| Formula | Symmetry | Case | Method | Remark | Result | lab value |
|---|---|---|---|---|---|---|
| Nb24Te7Br | Pmmm, No. 47 | dopant pair: middle | r2SCAN+SOC | - | density of states within about 0.4 eV of the Fermi energy 0.527 states/eV per atom | - |
| PbGe2F6 | C2/m, No. 12 | - | DFT-PBEsol | without LO-TO splitting | highest optical phonon frequency at Γ 517 1/cm | - |
| SrSiVBiO8 | P3, No. 143 | - | DFT-PBEsol | - | mean electronic dielectric constant ε∞ 4.931; directionally averaged long-wavelength refractive index 2.221 | - |
| AlNi2Nb | P63/mmc, No. 194 | neutral nickel antisite on the niobium site (Ni_Nb), calculated in a cell of 32 atoms | DFT-r2SCAN | - | mean outward NN displacement Δr around the defect 0.032 Å; maximum host-atom displacement 0.140 Å | - |
| magnesium carbodiimide | Pnma, No. 62 | sulfur atom occupying a nitrogen lattice site (S_N) (site 2 of 2), substituted fraction x = 1/16 | DFT-HSE06 | - | lattice parameter along the a axis 11.16 Å; length of lattice vector b 3.304 Å; lattice parameter c 4.833 Å; mean nearest-neighbor distance dNN of the dopant site 1.700 Å; relative variation of the volume per atom 4.934 % | - |
| Pt2S2SeTe | Cm | neutral S-on-Pt antisite (next to 3 S, 1 Se and 2 Te), 36-atom cell | DFT (LDA) | - | density of states within about 0.4 eV of the Fermi energy 0.257 states/eV per atom | - |
| Rh2CuGe | Fm-3m | neutral Cu-on-Ge antisite, 32-atom cell, from the pure elements | TPSS | doubtful: it includes the strain energy of another functional's geometry | defect formation energy 1.80 eV | - |
| 8H-carborundum | - | manganese atom occupying a silicon lattice site (Mn_Si) (site 2 of 4), 3.12% Mn doping | AM05 | - | calculated widest gap in the density of states around EF 0.551 eV; calculated energy gap between occupied and unoccupied states 0.000 eV | undoped SiC (8H, P63mc): band gap = 2.86 eV (indirect, exciton gap) |
| Al2ZnAu2La | P-3m1, No. 164 | - | DFT-HSE06 | - | calculated band gap Eg 0.00 eV | - |
| SrNbNO2 | I4cm | (100) surface, 5.5 Å film | DFT-PBEsol | - | E_surf 1.06 J/m^2 | - |
| SnGe | Cm, No. 8 | phosphorus atom occupying a germanium lattice site (P_Ge) (site 4 of 4), substituted fraction x = 1/16 | SOGGA | - | density of states within about 0.4 eV of the Fermi energy 0.233 states/eV per atom | - |
| PtLa2As2 | P63/mmc, No. 194 | - | r2SCAN+D3(BJ)-ATM+SOC | doubtful: it includes the strain energy of another functional's geometry | formation energy from the elements -1.61 eV per atom | - |
| ilmenite-type magnesium metagermanate | - | lead atom occupying a magnesium lattice site (Pb_Mg), substituted fraction x = 1/8 | r2SCAN+rVV10 | - | ΔE_sub 6.20 eV | - |
| Mo5Nb | C2/m, No. 12 | tantalum atom occupying a niobium lattice site (Ta_Nb), substituted fraction x = 1/6 | DFT-r2SCAN | - | ΔE_sub -0.15 eV | - |
| AlPtZr | P-62m, No. 189 | - | DFT-r2SCAN | - | density of states within about 0.4 eV of the Fermi energy 0.586 states/eV per atom | - |
| Ag3MgBa3 | P-1, No. 2 | neutral magnesium vacancy (V_Mg), calculated in a cell of 28 atoms | DFT-PBEsol | - | density of states within about 0.4 eV of the Fermi energy 0.694 states/eV per atom | - |
| KIO2F2 | Pca21 | (100) surface, 4.1 Å film | vdW-DF | - | E_vac − E_VBM 6.86 eV | - |
| Pd4VTa3 | I4mm, No. 107 | - | PET-OMat-S (machine-learned potential) | - | polycrystalline transverse sound velocity 1.922 km s⁻¹; elastic Debye temperature θD 255.6 K | - |
| YbPdPb | P-62m | - | OFR2 | - | density of states within about 0.4 eV of the Fermi energy 0.468 states/eV per atom | - |
| trilead tetraoxide | Pbam, No. 55 | arsenic atom occupying a lead lattice site (As_Pb) (site 1 of 2), substituted fraction x = 1/12 | MACE-MPA-0 (machine-learned potential) | - | ΔE_sub -0.59 eV | - |
| AlCoMn2 | F-43m, No. 216 | cadmium atom occupying an aluminum lattice site (Cd_Al), substituted fraction x = 1/8 | DFT-HSE06 | doubtful: the run may have ended in a false, metastable or unconverged electronic or spin state | net magnetic moment of the simulation cell (spin only) 65 Bohr magnetons; maximum local spin moment 3.777 Bohr magnetons | - |
| Bi2PtSe | R-3m, No. 166 | - | DFT-PBEsol | - | incompressibility 82 GPa | - |
| NiAs-type titanium monosulphide | - | tantalum atom occupying a titanium lattice site (Ta_Ti), substituted fraction x = 1/18 | DFT-PBEsol | - | ΔE_sub 1.25 eV | - |
| BaZn2Sb2 | Pnma | - | DFT-r2SCAN | - | V/N 27.9 A^3/atom | - |
| Ni12Pt3Fe | I4/mmm, No. 139 | neutral platinum vacancy (V_Pt) (site 1 of 2), 32-atom cell, chemical potentials of the pure elements | DFT-r2SCAN | - | defect formation energy 2.55 eV | - |
| InCaAs | P4/nmm, No. 129 | (100) slab, d_slab = 12.5 Å | DFT-r2SCAN | - | mean nearest-neighbor separation 2.678 Å; height difference between the highest and lowest nuclei in the film 10.74 Å; shortest interatomic distance d_min 2.524 Å | - |
| Ti2Zr3Hf3N8 | Cm, No. 8 | neutral zirconium vacancy (V_Zr) (site 2 of 3), calculated in a cell of 48 atoms | DFT-HSE06 | - | density of states within about 0.4 eV of the Fermi energy 0.251 states/eV per atom | - |
| cubic antiperovskite Ca3SiO | - | arsenic atom occupying a silicon lattice site (As_Si), substituted fraction x = 1/7 | r2SCAN+D3(BJ)-ATM | - | ΔE_sub -1.21 eV | - |
| Sc2N | R-3m, No. 166 | (11-20) slab, d_slab = 9.6 Å | DFT (LDA) | - | work function 3.11 eV | - |
| Zr3TiN4 | Cmmm | neutral H interstitial, 32-atom cell | OFR2 | - | density of states within about 0.4 eV of the Fermi energy 0.361 states/eV per atom | - |
| Fe2Co3Ge | P-3m1 | - | DFT-r2SCAN | - | density of states within about 0.2 eV of the Fermi energy 0.351 states/eV per atom; DOS spin polarization near EF -17.98 %; maximum local spin moment 3.069 Bohr magnetons | - |
| MgCaBa3 | Cmcm, No. 63 | (010) slab, d_slab = 12.1 Å | r2SCAN+SOC | - | density of states within about 0.2 eV of the Fermi energy 1.494 states/eV per atom | - |